DFT results

Sc6Mg2N (Fm-3m) was studied in r2SCAN meta-GGA, where its net magnetization equals 0.00 Bohr magnetons per atom.

MnSc₃N₄ (Pm-3m, #221) was studied in r2SCAN meta-GGA, where its net magnetization equals 0.50 Bohr magnetons per atom.

Zn₂SiO₅ (Imm2, #44) was studied in r2SCAN meta-GGA, where its net magnetization equals 0.00 Bohr magnetons per atom.

Within r2SCAN meta-GGA, La₃Ti₄O₁₂ (Pnma, #62) (remark: the magnetic order is undecided) is found to have a net magnetization of 0.05 Bohr magnetons per atom.